Task: estimate the GGA-PBEsol result for the band of the symmetric Si-C stretch of CH3 bonded to Si (mixed with the wag of NH2 bonded to Al; one mode per cell) at the reacting site after the step N-H* + SiMe3(NMe2) → N-SiMe3* + HNMe2 on AlN(10-10) passivated with one NH2 group on every outermost Al and one H atom on every outermost N (0.9 nm² per periodic cell) (remark: not checked against measurements; the product may have lower forms; less sure, as it couples to atoms that were held).
Answer: infrared intensity (per cell, field normal to the surface) 0.4 km/mol